Calculated properties

Q: What does AM05 give for Na3NbSe4 in I-43m?
A: The orientationally averaged effective hole mass (harmonic average) is 0.670 m_0.

Task: estimate the r2SCAN meta-GGA result for MgV₂HfO₆ in R3, No. 146.
Answer: cell length a 5.158 Å and unit-cell edge length c 13.94 Å

Task: estimate the DFT (PBEsol) result for Ge_Pb in Ti₆Pb₂O in P3̄m1, No. 164 (1 in 6).
Answer: substitution energy -1.10 eV

Q: What does HSE06+D3 give for a two-dimensional (2D) nanosheet of ScSeCl in Pmmn, No. 59 (3 layers)?
A: The mean distance to the closest neighbouring atom is 2.566 Å, the thickness t measured between outermost atomic centres is 20.76 Å and the average interlayer spacing is 7.631 Å.

Q: What does PET-OMat-S (machine-learned potential) give for Cr substituting for Fe in Fe2PtPdSi2 in P4mm (1 in 8)?
A: The substitution energy is 0.60 eV.

Task: estimate the SOGGA result for Bi_Ta (next to 2 Mo, 2 Ta and 4 W) in Ta₃W₃Mo₂ in Amm2, No. 38 (1 in 12) (remark: doubtful: it includes the strain energy of another functional's geometry).
Answer: substitution energy 3.13 eV

Task: estimate the r2SCAN+rVV10 result for Co_Fe (next to 8 Fe) in Fe₃Ir in Fm3̄m, No. 225 (1 in 24).
Answer: substitution energy -0.29 eV

Task: estimate the rVV10 result for Ge₂SbSe₃ in P2₁/m, No. 11.
Answer: E_form -0.14 eV atom⁻¹

Task: estimate the HSE06 hybrid DFT result for the TiTaCu (100) surface in P4/nmm, No. 129 (8.0 Å film) (remark: doubtful: it includes the strain energy of another functional's geometry).
Answer: surface energy γ 2.27 J/m²

Task: estimate the DFT (PBEsol) result for Cs₂BaCdAs₂ in P4̄m2, No. 115.
Answer: elastic constant C44 5.79 GPa, Poisson's ratio (Voigt–Reuss–Hill average) 0.316, longitudinal wave velocity of the polycrystalline aggregate 2.571 km s⁻¹, isotropic aggregate V_S 1.333 km s⁻¹ and Debye temperature from elastic constants 133.9 K

Task: estimate the r2SCAN+SOC result for Hf_Y in MgLa₂Y in P4mm, No. 99 (1 in 8) (remark: doubtful: the cells may differ in a second way, such as a distortion that only some of them made, so their differences needn't come from the stated change).
Answer: DOS near E_F (about ±0.4 eV) 1.161 states/eV per atom

Task: estimate the PET-OMat-S (machine-learned potential) result for the (11-20) surface of Sc2MnRh3 in P-3m1 (8.8 Å film).
Answer: surface energy γ 1.64 J/m²

Q: What does r2SCAN+SOC give for SrIn₂Bi in Pmmn, No. 59?
A: The mean atomic volume is 32.1 Å³ per atom.

Task: estimate the r2SCAN meta-GGA result for neutral V_Ta (site 2 of 2) in Ta₄WMo₅ in P4/mmm, No. 123 (40-atom cell).
Answer: DOS near E_F (about ±0.4 eV) 0.647 states/eV per atom

Task: estimate the DFT (PBEsol) result for Co₃PdNi₂ in P4/mmm, No. 123.
Answer: elastic constant C13 174.5 GPa, elastic constant C33 310.5 GPa, elastic constant C44 149.1 GPa, largest single-site spin moment (m_max) 1.762 μ_B, Poisson's ratio (Voigt–Reuss–Hill average) 0.292 and longitudinal wave velocity of the polycrystalline aggregate 6.140 km s⁻¹

Task: estimate the MACE-MPA-0+D3(BJ) (machine-learned potential) result for TiSiC₂ in P3m1, No. 156.
Answer: Hill-averaged shear modulus G_H 69.60 GPa, E_Hill 185.2 GPa, elastic constant C11 303.6 GPa, elastic constant C12 141.7 GPa, elastic constant C13 141.1 GPa and elastic constant C33 211.1 GPa

Task: estimate the rMS-RPBEl result for Zn_In (next to 2 Ir) in SrIrIn₄ in Pmma, No. 51 (1 in 16) (remark: doubtful: it includes the strain energy of another functional's geometry).
Answer: substitution energy 0.05 eV

Q: What does rMS-RPBEl give for Re_Ni in trirutile nickel tantalate (1 in 4)?
A: The M_tot per cell is 7 μ_B and the largest single-site spin moment (m_max) is 1.632 μ_B.

Task: estimate the PET-OMat-S (machine-learned potential) result for Fe4Ir in I4/m.
Answer: elastic constant C44 117.3 GPa, Poisson's ratio (Voigt–Reuss–Hill average) 0.244, longitudinal wave velocity of the polycrystalline aggregate 4.817 km s⁻¹, isotropic aggregate V_S 2.805 km s⁻¹ and Debye temperature from elastic constants 400.7 K

Q: What does vdW-DF-C09 give for the (110) surface of Rb2PdF3Br in Amm2 (5.4 Å film) (remark: doubtful: it includes the strain energy of another functional's geometry)?
A: The surface energy γ is 0.41 J/m².

Q: What does HSE06+D3 give for ZrO2I2 in P-1?
A: The mean atomic volume is 27.8 Å³ per atom.

Task: estimate the r2SCAN+rVV10 result for neutral Pd_Mg (14-fold site) in Mg₃Pd₄Al in I4/mmm, No. 139 (32-atom cell, from the pure elements).
Answer: energy of formation 0.72 eV

Q: What does r2SCAN meta-GGA give for CsKNaP in P3̄m1, No. 164?
A: The cell length a is 5.223 Å, the unit-cell edge length c is 11.85 Å, the D_calc is 2.680 g/cc, the mean distance to the closest neighbouring atom is 3.270 Å and the closest atom–atom distance is 3.016 Å.

Task: estimate the OFR2 result for the (110) surface of Sr2AgZn in P4/mmm (10.9 Å film).
Answer: calculated band gap 0.00 eV